Computed values

At the ωB97M-V with measured sublimation enthalpies level, the reaction MoCp(CO)2(NO)(g) + 5 O2(g) → Mo(s) + 6 CO2(g) + CO(g) + 5/2 H2(g) + 1/2 N2(g) (remark: this method missed its lab check) shows a ΔrH(298 K) of -23.53 eV. According to CCSD(T) with measured sublimation enthalpies, the reaction Ir(CH2CHCH2)3(g) + 9 (CH3)2NNH2(g) → Ir(s) + 9 CH3NCH2(g) + 9 HCN(g) + 33/2 H2(g) has a ΔrH(298 K) of 9.65 eV. At the ωB97M(2) with measured sublimation enthalpies level, the reaction RuOF4(g) + 3 H2(g) → Ru(s) + H2O(g) + 4 HF(g) (remark: the same calculation in ωB97M-V missed its lab check) shows a ΔrH(298 K) of -5.70 eV. According to CCSD(T) with measured sublimation enthalpies and rev-vdW-DF2's formation energy of the solid, MoF₅(g) + 13/12 Si₃H₈(g) → MoSi₂(s) + 5/4 SiF₄(g) + 13/3 H₂(g) has a ΔrH(298 K) of -10.23 eV. According to ωB97M-V with measured sublimation enthalpies, the reaction Rh(acac)(CO)2(g) + 3 N2H4(g) → Rh(s) + 4 CO(g) + 7/2 H2(g) + 3 N2(g) + 3 CH4(g) (acac: acetylacetonate) (remark: this method missed its lab check) has a ΔrH(298 K) of -2.89 eV. At the ωB97M(2) with measured sublimation enthalpies and rev-vdW-DF2's formation energy of the solid level, the reaction 6 AlH3(N(CH3)3)(g) + Ru(CO)4(g) → RuAl6(s) + 6 N(CH3)3(g) + 4 CO(g) + 9 H2(g) (remark: the same calculation in ωB97M-V missed its lab check) shows a ΔrH(298 K) of -0.30 eV.